First-principles data

When Al0.6875Ga0.3125N/Al0.1875Ga0.8125N on GaN(0001) is calculated with HSE06 with spin–orbit coupling (remark: this method failed a lab check: barrier for holes), the hole barrier from the first layer into the second is -0.273 eV.
When Ga2Si2O7 (space group P-1) (without spin polarization) is calculated with r2SCAN, the computed band gap is 4.56 eV.
We ran r2SCAN+rVV10 with HSE06 band edges on the cubic lead telluride (100)/rock-salt neodymium nitride (100) heterointerface (remark: 4f levels left out) and found that its valence offset (film less substrate) is -0.115 eV and its conduction offset (film less substrate) is -0.225 eV.
When an a-Sc0.6Si0.4O1.46N0.16/gallium nitride stack is calculated with dielectric-dependent PBE0 (remark: a learned potential made the glass), the computed insulator gap is 6.25 eV.